Calculated properties

Calculations on NaFe2Br8 in P-1, no. 2 with r2SCAN+U+rVV10 yield a calculated band gap of 0.75 eV.
With r²SCAN, we obtain for double perovskite LiLa2SbO6 an elastic constant (C44) of 79.6 GPa, an elastic constant (C55) of 68.8 GPa, an elastic constant (C66) of 50.6 GPa, an elastic constant (C15) of 2.6 GPa, an elastic constant (C25) of -5.8 GPa and an elastic constant (C35) of -0.2 GPa.
With r²SCAN, we obtain for RuAsP in Pmn21, no. 31 a mean Bader basin volume (Ru) of 14.8 Å³, a mean Bader basin volume (As) of 16.9 Å³ and a mean Bader basin volume (P) of 15.4 Å³.
Calculations on CrCoRu in P21/m, no. 11 with r²SCAN yield an electrons per atom (filled shells, Cr 3d) of 5.0, a band centre from the Fermi level (filled shells, Cr 3d) of -2.38 eV, an electrons per atom (filled shells, Co 3d) of 7.7, a band centre from the Fermi level (filled shells, Co 3d) of -2.53 eV, an electrons per atom (filled shells, Ru 4d) of 7.3 and a band centre from the Fermi level (filled shells, Ru 4d) of -3.02 eV.
With r²SCAN, we obtain for platinum monoboride (PtB) in P-1, no. 2 a nearest neighbours (B–B) of 1.94 Å and a nearest neighbours (Pt–B) of 2.19 Å.
With r²SCAN, we obtain for ordered ZnGa1.5Al3.5 in P2/m, no. 10 a plasma frequency of 8.20 eV, a rms Fermi velocity of 11.2 ×10⁵ m/s, a resistivity times mean free path of 8.77 ×10⁻¹⁶ Ω m², a lowest plasma frequency of 7.59 eV, a highest plasma frequency of 8.54 eV and a resistivity times mean free path along best axis of 8.14 ×10⁻¹⁶ Ω m².
Calculations on Y6Ni2Bi in Immm, no. 71 with r²SCAN yield a states at the Fermi level of 0.85 per eV per atom.
Calculations on dimanganese trisulfide (Mn2S3) in R-3, no. 148 with r²SCAN yield a resistivity times mean free path along worst axis of 79.6 ×10⁻¹⁶ Ω m².
With r²SCAN, we obtain for CaAgO2 in Cmme, no. 67 a states at the Fermi level of 0.18 per eV per atom.
With r²SCAN, we obtain for KSc2InS4 in P-6m2, no. 187 an electrons per atom (filled shells, S 3p) of 4.9 and a band centre from the valence band top (filled shells, S 3p) of -2.67 eV.
Calculations on Y12Ni5Sn in Immm with r²SCAN yield an elastic constant (C11) of 100 GPa, an elastic constant (C12) of 32.5 GPa, an elastic constant (C13) of 44.8 GPa, an elastic constant (C22) of 97.9 GPa, an elastic constant (C23) of 37.5 GPa and an elastic constant (C33) of 107 GPa.
With r2SCAN+rVV10, we obtain for BaSbTe2F in P4/nmm a field gradient Vzz (Ba) of 4.27 ×10²¹ V/m², a field gradient's asymmetry (Ba) of 0.00, a quadrupole coupling size (Ba) of 24.3 MHz, a highest NQR line (Ba) of 12.2 MHz, a field gradient Vzz (Sb) of -9.18 ×10²¹ V/m² and a field gradient's asymmetry (Sb) of 0.00.